Task: estimate the LAK on r²SCAN geometries result for a Ga atom (bonded to 4 O; 3.18 Å from the defect) at interstitial H (charge -1; as H on metal; nearest metals Ga at 1.6 Å, Ga at 2.0 Å, Ga at 2.4 Å, In at 3.1 Å and Ga at 3.2 Å) in amorphous In-Ga-O with In:Ga = 1:5 (remark: such values missed their lab check; a learned potential made the glass; usually not the lowest form at this charge).
Answer: NQCC C_Q for Ga-71 9.8 MHz

Q: What does DFT (r2SCAN) give for a Ga atom (bonded to 6 O; 3.92 Å from the defect) at an O vacancy (charge 0; the missing O was bonded to 3 In and 1 Ga; nearest metals In at 1.7 Å, In at 2.2 Å, Ga at 2.2 Å, In at 2.3 Å and Ga at 3.5 Å) in amorphous InGaZnO4 (remark: such values missed their lab check; a learned potential made the glass; it may ionize in a larger cell)?
A: The NQCC C_Q for Ga-71 is 15.0 MHz and the asymmetry parameter of the nuclear quadrupole interaction is 0.73.

Task: estimate the LAK on r²SCAN geometries result for a Ga atom (bonded to 4 O; 2.75 Å from the defect) at an O vacancy holding two H (charge 0; as two H on metals; the missing O was bonded to 3 In and 1 Ga; nearest metals Ga at 1.9 Å, In at 2.3 Å, In at 2.3 Å, In at 2.4 Å and In at 3.5 Å) in amorphous In-Ga-Zn-O (In:Ga:Zn = 5:1:3) (remark: such values missed their lab check; a learned potential made the glass).
Answer: NQCC C_Q for Ga-71 -9.2 MHz

Q: What does HSE06 on r²SCAN geometries give for a Ga atom (bonded to 4 O at 1.85 to 1.87 Å) in amorphous Ga2O3 (defect-free, quenched sample 2) (remark: such values missed their lab check; a learned potential made the glass)?
A: The NQCC C_Q for Ga-71 is 10.3 MHz.

Task: estimate the HSE06 on r²SCAN geometries result for a Ga atom (bonded to 4 O at 1.82 to 1.88 Å) in amorphous In-Ga-Zn-O (In:Ga:Zn = 2:1:1) (quenched structure 3, no defects) (remark: such values missed their lab check; a learned potential made the glass).
Answer: NQCC C_Q for Ga-71 18.6 MHz

Q: What does DFT (r2SCAN) give for a Ga atom (neighbours O at 1.84, 1.88 and 1.93 Å; H at 1.59 Å; nearest metal Zn at 3.02 Å; 1.59 Å from the defect) at interstitial H (charge -1; as H on metal; nearest metals Ga at 1.6 Å, In at 2.2 Å, Zn at 2.5 Å, In at 3.4 Å and Ga at 3.5 Å) in amorphous In-Ga-Zn oxide (In:Ga:Zn = 1:1:4) (remark: such values missed their lab check; a learned potential made the glass; usually not the lowest form at this charge; includes a lasting rearrangement of the glass)?
A: The NQCC C_Q for Ga-71 is 29.0 MHz and the asymmetry parameter of the nuclear quadrupole interaction is 0.66.

Q: What does LAK on r²SCAN geometries give for a Ga atom (bonded to 5 O; 3.15 Å from the defect) at interstitial H (charge +1; as a hydroxyl; nearest metals Zn at 2.4 Å, Ga at 2.6 Å, Ga at 2.6 Å, Zn at 2.8 Å and Zn at 2.8 Å) in amorphous Ga-Zn-O with Ga:Zn = 5:1 (remark: such values missed their lab check; a learned potential made the glass)?
A: The NQCC C_Q for Ga-71 is -16.3 MHz.

Q: What does DFT (r2SCAN) give for a Ga atom (bonded to 4 O; 2.46 Å from the defect) at an O vacancy (charge +2; the missing O was bonded to 1 In, 1 Ga and 1 Zn; nearest metals Zn at 2.0 Å, Ga at 2.5 Å, In at 2.5 Å, Zn at 3.2 Å and Ga at 3.6 Å) in amorphous In-Ga-Zn-O (In:Ga:Zn = 4:2:3) (remark: such values missed their lab check; a learned potential made the glass)?
A: The NQCC C_Q for Ga-71 is 19.0 MHz and the asymmetry parameter of the nuclear quadrupole interaction is 0.50.

Task: estimate the LAK on r²SCAN geometries result for a Ga atom (bonded to 4 O; 3.42 Å from the defect) at interstitial H (charge +1; as a hydroxyl; nearest metals In at 2.7 Å, Ga at 2.9 Å, In at 2.9 Å, Ga at 3.2 Å and Ga at 3.3 Å) in amorphous In-Ga-Zn-O (In:Ga:Zn = 1:2:1) (remark: such values missed their lab check; a learned potential made the glass; includes a lasting rearrangement of the glass).
Answer: NQCC C_Q for Ga-71 9.7 MHz

Task: estimate the DFT (r2SCAN) result for a Ga atom (bonded to 5 O at 1.84 to 2.18 Å) in amorphous In-Ga-Zn oxide (In:Ga:Zn = 2:3:1) (defect-free, quenched sample 1) (remark: such values missed their lab check; a learned potential made the glass).
Answer: NQCC C_Q for Ga-71 -17.0 MHz and asymmetry parameter of the nuclear quadrupole interaction 0.05

Q: What does DFT (r2SCAN) give for a Ga atom (bonded to 4 O at 1.81 to 1.85 Å) in amorphous In-Ga-O with In:Ga = 1:1 (quenched structure 3, no defects) (remark: such values missed their lab check; a learned potential made the glass; the sign means little, as η is near 1)?
A: The NQCC C_Q for Ga-71 is -5.8 MHz and the asymmetry parameter of the nuclear quadrupole interaction is 0.92.

Task: estimate the DFT (r2SCAN) result for a Ga atom (bonded to 4 O; 2.43 Å from the defect) at an O vacancy holding two H (charge +2; as one H on metal and a hydroxyl; the missing O was bonded to 1 In, 1 Ga and 2 Zn; nearest metals In at 2.0 Å, Zn at 2.2 Å, Zn at 2.4 Å, Ga at 2.6 Å and Zn at 3.5 Å) in amorphous In-Ga-Zn-O (In:Ga:Zn = 1:1:2) (remark: such values missed their lab check; a learned potential made the glass; includes a lasting rearrangement of the glass).
Answer: NQCC C_Q for Ga-71 -19.3 MHz and asymmetry parameter of the nuclear quadrupole interaction 0.81